DFT results

According to r²SCAN with the RPA's correction, a neutral vacancy on the platinum sublattice in Pt6InSn (space group Fm-3m) has a RPA-corrected E_f(V_Pt) of 1.31 eV.